When Ba4ScRe2O12 (R-3m) is calculated with r2SCAN meta-GGA, the calculated energy gap for the semiconducting spin direction is 2.68 eV.
We ran r²SCAN+U on Mg2V4O9 (C2/c, #15) and found that its calculated energy gap for the semiconducting spin direction is 4.07 eV.
We ran r2SCAN meta-GGA on BaAgBe2Cl8 (R-3, #148) and found that its calculated energy gap for the semiconducting spin direction is 5.18 eV.
When Rb2CuMnBr6 (I4/mmm, #139) is calculated with r²SCAN+U+rVV10, the calculated energy gap for the semiconducting spin direction is 3.42 eV.
When TlAg2MnS4 (I-42m) is calculated with r2SCAN meta-GGA, the calculated energy gap for the semiconducting spin direction is 1.03 eV.
When EuTc(PO4)2 (C2/m, #12) is calculated with r2SCAN meta-GGA, the calculated energy gap for the semiconducting spin direction is 2.95 eV.
We ran r2SCAN meta-GGA on EuAgTiO4 (Pbcm, #57) and found that its calculated energy gap for the semiconducting spin direction is 2.00 eV.
When LiEuSb (Pnma, #62) is calculated with r²SCAN+rVV10, the calculated energy gap for the semiconducting spin direction is 0.95 eV.
We ran r²SCAN+U+rVV10 on CsCu4Cl7 (Pmn2_1, #31) and found that its calculated energy gap for the semiconducting spin direction is 4.34 eV.
When Mn2Te2Se (R-3m, #166) is calculated with r²SCAN+rVV10, the calculated energy gap for the semiconducting spin direction is 0.50 eV.
When Cu2SbBr6 (C2/m, #12) is calculated with r²SCAN+rVV10, the calculated energy gap for the semiconducting spin direction is 2.09 eV.
We ran r2SCAN meta-GGA on Cs2RbHgF6 (Fm-3m) and found that its calculated energy gap for the semiconducting spin direction is 4.66 eV.
When Pu7AsCl12 (R-3, #148) is calculated with r²SCAN+U, the calculated energy gap for the semiconducting spin direction is 3.51 eV.
We ran r2SCAN meta-GGA on Li2TiV2S6 (C2/m, #12) and found that its calculated energy gap for the semiconducting spin direction is 0.94 eV.
We ran r²SCAN+U on La5Ti5O17 (Pnnm, #58) and found that its calculated energy gap for the semiconducting spin direction is 3.51 eV.
We ran r²SCAN+rVV10 on MnZr6Cl15 (Im-3m, #229) and found that its calculated energy gap for the semiconducting spin direction is 1.74 eV.